Simulation summary

Sr2TmNbO6 (Imm2), (010) surface by r2SCAN (remark: perhaps lowered by a distortion) -> surface formation energy 1.10 J/m^2